{"compound": "monoclinic BaCuO7Si2Sr", "space_group": "P21, no. 4", "method": "r²SCAN", "Hill shear modulus [GPa]": 44.56, "modulus of elasticity (Hill average) [GPa]": 115.5, "largest on-site spin moment [μ_B]": 0.702, "mixing energy relative to Ba2CuSi2O7 and Sr2CuSi2O7 in the P-421m structure [meV/atom]": -0.900, "polycrystalline Poisson's ratio ν (Hill average)": 0.296, "longitudinal sound velocity vl (polycrystalline) [km/s]": 5.945}
{"compound": "cubic Be3Mn4O12SSi3", "space_group": "P-43n, no. 218", "method": "GGA-PBEsol", "remark": "not the ground state", "Hill shear modulus [GPa]": 43.56, "modulus of elasticity (Hill average) [GPa]": 116.9, "elastic tensor component C11 [GPa]": 170.0, "elastic tensor component C12 [GPa]": 100.0, "elastic tensor component C44 [GPa]": 50.42, "largest on-site spin moment [μ_B]": 4.137}
{"compound": "Mo2Co3Pt4", "space_group": "C2/m", "method": "EAM (force field)", "Hill shear modulus [GPa]": 54.55, "modulus of elasticity (Hill average) [GPa]": 151.3, "ω_max(Γ) of the simulation cell [1/cm]": 236.4, "polycrystalline Poisson's ratio ν (Hill average)": 0.387, "longitudinal sound velocity vl (polycrystalline) [km/s]": 4.378, "S-wave velocity of the polycrystalline material [km/s]": 1.882}
{"compound": "tetragonal Cs2H4Pd", "space_group": "I4/mmm, no. 139", "method": "r²SCAN", "Hill shear modulus [GPa]": 4.93, "modulus of elasticity (Hill average) [GPa]": 13.05, "elastic tensor component C11 [GPa]": 15.85, "elastic tensor component C12 [GPa]": 9.37, "elastic tensor component C13 [GPa]": 9.53, "elastic tensor component C33 [GPa]": 24.71}
{"compound": "monoclinic HgSe3Zn2", "space_group": "Cc, no. 9", "method": "PET-OMat-S (machine-learned potential)", "Hill shear modulus [GPa]": 21.99, "modulus of elasticity (Hill average) [GPa]": 57.58, "polycrystalline Poisson's ratio ν (Hill average)": 0.309, "longitudinal sound velocity vl (polycrystalline) [km/s]": 3.613, "S-wave velocity of the polycrystalline material [km/s]": 1.899, "Debye temperature from elastic constants [K]": 214.0}
{"compound": "Sc6IrO12", "space_group": "R-3", "method": "HSE", "Hill shear modulus [GPa]": 78.32, "modulus of elasticity (Hill average) [GPa]": 205.0, "elastic tensor component C11 [GPa]": 266.8, "elastic tensor component C12 [GPa]": 139.6, "elastic tensor component C13 [GPa]": 120.7, "elastic tensor component C33 [GPa]": 311.2}
{"compound": "tetragonal dinickel silicide", "space_group": "I4/mmm, no. 139", "experiment": "Ni2Si (Pnma): Young's modulus = 160.88 GPa", "method": "PET-OMat-S (machine-learned potential)", "remark": "doubtful", "Hill shear modulus [GPa]": 48.51, "modulus of elasticity (Hill average) [GPa]": 133.8, "elastic tensor component C11 [GPa]": 259.3, "elastic tensor component C12 [GPa]": 125.0, "elastic tensor component C13 [GPa]": 165.8, "elastic tensor component C33 [GPa]": 221.3}
{"compound": "CsBiSTe", "space_group": "R3m", "method": "GGA-PBEsol", "Hill shear modulus [GPa]": 17.32, "modulus of elasticity (Hill average) [GPa]": 44.15, "elastic tensor component C11 [GPa]": 56.12, "elastic tensor component C12 [GPa]": 17.25, "elastic tensor component C13 [GPa]": 22.42, "elastic tensor component C33 [GPa]": 57.68}
{"compound": "monoclinic Ag6CsNa4P4Rb", "space_group": "P2/m, no. 10", "method": "PET-OMat-S (machine-learned potential)", "Hill shear modulus [GPa]": 8.77, "modulus of elasticity (Hill average) [GPa]": 23.67, "ω_max(Γ) of the simulation cell [1/cm]": 308.3, "mixing energy relative to RbNa2Ag3P2 and CsNa2Ag3P2 in the R-3m structure [meV/atom]": 0.570, "polycrystalline Poisson's ratio ν (Hill average)": 0.349, "longitudinal sound velocity vl (polycrystalline) [km/s]": 2.908}
{"compound": "Sc3Mn2PdGe3", "space_group": "Amm2", "method": "r²SCAN", "remark": "not the ground state; doubtful", "Hill shear modulus [GPa]": 63.12, "modulus of elasticity (Hill average) [GPa]": 156.8, "polycrystalline Poisson's ratio ν (Hill average)": 0.242, "longitudinal sound velocity vl (polycrystalline) [km/s]": 5.537, "S-wave velocity of the polycrystalline material [km/s]": 3.231, "Debye temperature from elastic constants [K]": 412.0}
{"compound": "cubic CoHfRuSc", "space_group": "F-43m, no. 216", "method": "MACE-MPA-0 (machine-learned potential)", "Hill shear modulus [GPa]": 76.07, "modulus of elasticity (Hill average) [GPa]": 196.2, "elastic tensor component C11 [GPa]": 276.7, "elastic tensor component C12 [GPa]": 94.29, "elastic tensor component C44 [GPa]": 67.37, "polycrystalline Poisson's ratio ν (Hill average)": 0.289}
{"compound": "Ti6Zn7", "space_group": "R-3m", "method": "MACE-MPA-0 (machine-learned potential)", "Hill shear modulus [GPa]": 46.98, "modulus of elasticity (Hill average) [GPa]": 122.5, "elastic tensor component C11 [GPa]": 178.4, "elastic tensor component C12 [GPa]": 78.95, "elastic tensor component C13 [GPa]": 72.83, "elastic tensor component C33 [GPa]": 141.3}
{"compound": "cubic Co7Ni", "space_group": "Fm-3m, no. 225", "method": "PET-OMat-S (machine-learned potential)", "Hill shear modulus [GPa]": 97.43, "modulus of elasticity (Hill average) [GPa]": 245.5, "elastic tensor component C11 [GPa]": 241.7, "elastic tensor component C12 [GPa]": 134.7, "elastic tensor component C44 [GPa]": 145.4, "ω_max(Γ) of the simulation cell [1/cm]": 264.4}
{"compound": "monoclinic Hf2N2Ti", "space_group": "C2/m, no. 12", "method": "SevenNet-0 (machine-learned potential)", "Hill shear modulus [GPa]": 79.84, "modulus of elasticity (Hill average) [GPa]": 211.4, "polycrystalline Poisson's ratio ν (Hill average)": 0.324, "longitudinal sound velocity vl (polycrystalline) [km/s]": 5.312, "S-wave velocity of the polycrystalline material [km/s]": 2.711, "Debye temperature from elastic constants [K]": 382.3}
{"compound": "Ca4PBr5", "space_group": "C2/m", "method": "GGA-PBEsol", "Hill shear modulus [GPa]": 13.42, "modulus of elasticity (Hill average) [GPa]": 33.47, "polycrystalline Poisson's ratio ν (Hill average)": 0.247, "longitudinal sound velocity vl (polycrystalline) [km/s]": 3.477, "S-wave velocity of the polycrystalline material [km/s]": 2.016}
{"compound": "monoclinic AlAsGa2S3", "space_group": "Cm, no. 8", "method": "GGA-PBEsol", "Hill shear modulus [GPa]": 24.37, "modulus of elasticity (Hill average) [GPa]": 60.92, "ω_max(Γ) of the simulation cell [1/cm]": 498.5, "polycrystalline Poisson's ratio ν (Hill average)": 0.250, "longitudinal sound velocity vl (polycrystalline) [km/s]": 4.521, "S-wave velocity of the polycrystalline material [km/s]": 2.611}
{"compound": "cubic InLi3Nb4Ru8", "space_group": "Pm-3m, no. 221", "method": "PET-MAD-S 1.6 (machine-learned potential)", "Hill shear modulus [GPa]": 92.35, "modulus of elasticity (Hill average) [GPa]": 237.3, "ω_max(Γ) of the simulation cell [1/cm]": 443.6, "mixing energy relative to NbRu2Li and NbRu2In in the Fm-3m structure [meV/atom]": -3.251, "polycrystalline Poisson's ratio ν (Hill average)": 0.285, "longitudinal sound velocity vl (polycrystalline) [km/s]": 5.736}
{"compound": "Y3InIr4O14", "space_group": "R-3m", "method": "GGA-PBEsol", "Hill shear modulus [GPa]": 90.08, "modulus of elasticity (Hill average) [GPa]": 236.9, "ω_max(Γ) of the simulation cell [1/cm]": 720.9, "mixing energy relative to Y2Ir2O7 and In2Ir2O7 in the Fd-3m structure [meV/atom]": -3.049, "polycrystalline Poisson's ratio ν (Hill average)": 0.315, "longitudinal sound velocity vl (polycrystalline) [km/s]": 6.116}
{"compound": "monoclinic S4TeZr", "space_group": "P2/m, no. 10", "method": "MACE-MPA-0+D3(BJ) (machine-learned potential)", "Hill shear modulus [GPa]": 16.10, "modulus of elasticity (Hill average) [GPa]": 41.48, "polycrystalline Poisson's ratio ν (Hill average)": 0.288}
{"compound": "monoclinic AgCu4Pt", "space_group": "C2/m, no. 12", "method": "PET-OMAD-S (machine-learned potential)", "Hill shear modulus [GPa]": 46.51, "modulus of elasticity (Hill average) [GPa]": 127.2, "ω_max(Γ) of the simulation cell [1/cm]": 233.2, "mixing energy relative to PtCu5 and PtAg5 in the C2/m structure [meV/atom]": 17.70, "polycrystalline Poisson's ratio ν (Hill average)": 0.367, "longitudinal sound velocity vl (polycrystalline) [km/s]": 4.297}
{"compound": "orthorhombic Au6GaMg5", "space_group": "Immm, no. 71", "method": "MACE-MPA-0 (machine-learned potential)", "Hill shear modulus [GPa]": 22.46, "modulus of elasticity (Hill average) [GPa]": 61.46, "polycrystalline Poisson's ratio ν (Hill average)": 0.368, "longitudinal sound velocity vl (polycrystalline) [km/s]": 3.177, "S-wave velocity of the polycrystalline material [km/s]": 1.452, "Debye temperature from elastic constants [K]": 186.5}
{"compound": "FePd2Cu", "space_group": "P4/mmm", "method": "EAM (force field)", "remark": "doubtful: it relaxed to a cell whose proportions differ from the given one's by over 8%", "Hill shear modulus [GPa]": 47.36, "modulus of elasticity (Hill average) [GPa]": 129.7, "elastic tensor component C11 [GPa]": 245.7, "elastic tensor component C12 [GPa]": 105.3, "elastic tensor component C13 [GPa]": 150.6, "elastic tensor component C33 [GPa]": 181.7}
{"compound": "triclinic Al4CaMg4N8Sr", "space_group": "P1, no. 1", "method": "PET-OMAD-S (machine-learned potential)", "Hill shear modulus [GPa]": 74.17, "modulus of elasticity (Hill average) [GPa]": 186.2, "ω_max(Γ) of the simulation cell [1/cm]": 766.3, "mixing energy relative to CaMg2Al2N4 and SrMg2Al2N4 in the Cm structure [meV/atom]": 2.863, "polycrystalline Poisson's ratio ν (Hill average)": 0.256, "longitudinal sound velocity vl (polycrystalline) [km/s]": 8.180}
{"compound": "YIn2N3", "space_group": "Immm", "method": "GGA-PBEsol", "Hill shear modulus [GPa]": 96.24, "modulus of elasticity (Hill average) [GPa]": 243.3, "polycrystalline Poisson's ratio ν (Hill average)": 0.264, "longitudinal sound velocity vl (polycrystalline) [km/s]": 6.295, "S-wave velocity of the polycrystalline material [km/s]": 3.563, "Debye temperature from elastic constants [K]": 499.6}
{"compound": "EuS2", "space_group": "Immm", "method": "PET-OMat-S (machine-learned potential)", "Hill shear modulus [GPa]": 19.38, "modulus of elasticity (Hill average) [GPa]": 49.14, "ω_max(Γ) of the simulation cell [1/cm]": 498.8, "polycrystalline Poisson's ratio ν (Hill average)": 0.268, "longitudinal sound velocity vl (polycrystalline) [km/s]": 3.565, "S-wave velocity of the polycrystalline material [km/s]": 2.008}
{"compound": "MgPt4Ni2Pd2", "space_group": "Imm2", "method": "r²SCAN", "remark": "doubtful", "Hill shear modulus [GPa]": 77.20, "modulus of elasticity (Hill average) [GPa]": 203.8, "ω_max(Γ) of the simulation cell [1/cm]": 321.2, "mixing energy relative to MgPt4Pd4 and MgPt4Ni4 in the I4/mmm structure [meV/atom]": 6.483, "polycrystalline Poisson's ratio ν (Hill average)": 0.320, "longitudinal sound velocity vl (polycrystalline) [km/s]": 4.471}
{"compound": "Ta4GaAlC2", "space_group": "P-6m2", "method": "PET-OMAD-S (machine-learned potential)", "Hill shear modulus [GPa]": 112.9, "modulus of elasticity (Hill average) [GPa]": 282.2, "elastic tensor component C11 [GPa]": 318.4, "elastic tensor component C12 [GPa]": 98.78, "elastic tensor component C13 [GPa]": 137.5, "elastic tensor component C33 [GPa]": 311.2}
{"compound": "triclinic Cl6HgK2Mn", "space_group": "P-1, no. 2", "method": "PET-OMat-S (machine-learned potential)", "remark": "not the ground state", "Hill shear modulus [GPa]": 5.76, "modulus of elasticity (Hill average) [GPa]": 15.45, "polycrystalline Poisson's ratio ν (Hill average)": 0.341, "longitudinal sound velocity vl (polycrystalline) [km/s]": 2.685, "S-wave velocity of the polycrystalline material [km/s]": 1.319, "Debye temperature from elastic constants [K]": 146.3}
{"compound": "FrKI2", "space_group": "R-3m", "method": "PET-MAD-S 1.6 (machine-learned potential)", "Hill shear modulus [GPa]": 4.59, "modulus of elasticity (Hill average) [GPa]": 11.85, "elastic tensor component C11 [GPa]": 13.26, "elastic tensor component C12 [GPa]": 5.16, "elastic tensor component C13 [GPa]": 8.10, "elastic tensor component C33 [GPa]": 18.66}
{"compound": "ScGa2AlN4", "space_group": "Ama2", "method": "MACE-MPA-0 (machine-learned potential)", "Hill shear modulus [GPa]": 79.11, "modulus of elasticity (Hill average) [GPa]": 203.5, "ω_max(Γ) of the simulation cell [1/cm]": 660.4, "polycrystalline Poisson's ratio ν (Hill average)": 0.286, "longitudinal sound velocity vl (polycrystalline) [km/s]": 7.557, "S-wave velocity of the polycrystalline material [km/s]": 4.137}
{"compound": "Co4Pd3Ni3", "space_group": "P3m1", "method": "SevenNet-l3i5 (machine-learned potential)", "Hill shear modulus [GPa]": 62.71, "modulus of elasticity (Hill average) [GPa]": 169.9, "elastic tensor component C11 [GPa]": 294.6, "elastic tensor component C12 [GPa]": 166.3, "elastic tensor component C13 [GPa]": 119.0, "elastic tensor component C33 [GPa]": 361.4}
{"compound": "tetragonal Co4Ni4Ti", "space_group": "I4/mmm, no. 139", "method": "SevenNet-0 (machine-learned potential)", "Hill shear modulus [GPa]": 64.38, "modulus of elasticity (Hill average) [GPa]": 168.9, "elastic tensor component C11 [GPa]": 273.0, "elastic tensor component C12 [GPa]": 68.37, "elastic tensor component C13 [GPa]": 116.9, "elastic tensor component C33 [GPa]": 196.3}